First-principles data

PBE+U run on MgAgCoF6 [P-31c] finished: calculated E_CBM − E_VBM over the mesh k-points only (may exceed the true Eg, taken as 0 if below 0.1 eV) = 0.32 eV
DFT (PBE) run on Ta3Fe8Al [P3m1] finished: calculated E_CBM − E_VBM over the mesh k-points only (may exceed the true Eg, taken as 0 if below 0.1 eV) = 0.00 eV
PBE+U run on Mn9CrV2O16 [C2/m] finished: calculated E_CBM − E_VBM over the mesh k-points only (may exceed the true Eg, taken as 0 if below 0.1 eV) = 0.39 eV
DFT (PBE) run on V2RhPd2Sn [P-3m1] finished: calculated E_CBM − E_VBM over the mesh k-points only (may exceed the true Eg, taken as 0 if below 0.1 eV) = 0.00 eV
DFT (PBE) run on Pr3Fe4RhB2 [P4/mbm] (remark: 4f levels left out) finished: calculated E_CBM − E_VBM over the mesh k-points only (may exceed the true Eg, taken as 0 if below 0.1 eV) = 0.00 eV
PBE+U run on Cs2K4Co2O5 [P4_2/mnm] finished: calculated E_CBM − E_VBM over the mesh k-points only (may exceed the true Eg, taken as 0 if below 0.1 eV) = 1.77 eV
DFT (PBE) run on Tb2Ni17Si8P [Fmmm] (remark: 4f levels left out) finished: calculated E_CBM − E_VBM over the mesh k-points only (may exceed the true Eg, taken as 0 if below 0.1 eV) = 0.00 eV
PBE+U run on KNaMnO2 [Cccm] finished: calculated E_CBM − E_VBM over the mesh k-points only (may exceed the true Eg, taken as 0 if below 0.1 eV) = 1.52 eV
DFT (PBE) run on Tb6Co2Sn [Immm] (remark: 4f levels left out) finished: calculated E_CBM − E_VBM over the mesh k-points only (may exceed the true Eg, taken as 0 if below 0.1 eV) = 0.00 eV
DFT (r2SCAN) run on Li2La2Cr3O10 [Immm] finished: calculated E_CBM − E_VBM over the mesh k-points only (may exceed the true Eg, taken as 0 if below 0.1 eV) = 0.00 eV
PBE+U run on Cr4B6O15 [P1] finished: calculated E_CBM − E_VBM over the mesh k-points only (may exceed the true Eg, taken as 0 if below 0.1 eV) = 3.53 eV
DFT (PBE) run on LiV8Ag3 [P4/mmm] finished: calculated E_CBM − E_VBM over the mesh k-points only (may exceed the true Eg, taken as 0 if below 0.1 eV) = 0.00 eV
DFT (PBE) run on La4Mn3Sb8 [P-4m2] finished: calculated E_CBM − E_VBM over the mesh k-points only (may exceed the true Eg, taken as 0 if below 0.1 eV) = 0.00 eV
PBE+U run on EuPt6B4 [P-3m1] finished: calculated E_CBM − E_VBM over the mesh k-points only (may exceed the true Eg, taken as 0 if below 0.1 eV) = 0.00 eV
DFT (PBE) run on VPtAuSi3 [Pmc2_1] finished: calculated E_CBM − E_VBM over the mesh k-points only (may exceed the true Eg, taken as 0 if below 0.1 eV) = 0.00 eV
DFT (PBE) run on Ho4Ni13C4 [Cmmm] (remark: 4f levels left out) finished: calculated E_CBM − E_VBM over the mesh k-points only (may exceed the true Eg, taken as 0 if below 0.1 eV) = 0.00 eV
PBE+U run on Sr4TiCr2O10 [Imm2] finished: calculated E_CBM − E_VBM over the mesh k-points only (may exceed the true Eg, taken as 0 if below 0.1 eV) = 0.73 eV
PBE+U run on FeAl3B6O15 [R3] finished: calculated E_CBM − E_VBM over the mesh k-points only (may exceed the true Eg, taken as 0 if below 0.1 eV) = 2.81 eV
PBE+U run on Na2Ti7Cr2O19 [C2/m] finished: calculated E_CBM − E_VBM over the mesh k-points only (may exceed the true Eg, taken as 0 if below 0.1 eV) = 0.86 eV
DFT (r2SCAN) run on Sr4CrMo2O12 [P1] finished: calculated E_CBM − E_VBM over the mesh k-points only (may exceed the true Eg, taken as 0 if below 0.1 eV) = 0.68 eV
DFT (r2SCAN) run on NaLuVO4 [Pbcm] finished: calculated E_CBM − E_VBM over the mesh k-points only (may exceed the true Eg, taken as 0 if below 0.1 eV) = 0.87 eV
PBE+U run on GdPrNi12P7 [P-6] (remark: 4f levels left out) finished: calculated E_CBM − E_VBM over the mesh k-points only (may exceed the true Eg, taken as 0 if below 0.1 eV) = 0.00 eV
DFT (PBE) run on Ba4CoPd4Si5 [Cmcm] finished: calculated E_CBM − E_VBM over the mesh k-points only (may exceed the true Eg, taken as 0 if below 0.1 eV) = 0.00 eV
PBE+U run on ZnMnPO5 [C2/c] finished: calculated E_CBM − E_VBM over the mesh k-points only (may exceed the true Eg, taken as 0 if below 0.1 eV) = 0.60 eV